Computed values

Carbon diffusing interstitially in orthorhombic TiSi$_2$ (titanium disilicide) (space group Fddd) (minimum-D direction [001], a = shortest axis, c = longest axis) was studied in r²SCAN+rVV10 + harmonic transition-state theory on rescaled r²SCAN geometries and vibrations (remark: not checked against measurements; the barrier for three-dimensional diffusion is at rougher settings), where its base-10 logarithm of the diffusivity D (m²/s) at 100 °C equals -21.2, its base-10 logarithm of the diffusivity D (m²/s) at 400 °C equals -14.7, its base-10 logarithm of the diffusivity D (m²/s) at 800 °C equals -11.6, its activation energy for diffusion from the Arrhenius slope at 400 °C equals 1.09 eV and its log10 D$_0$ (D$_0$ in m²/s, T = 400 °C) equals -6.5.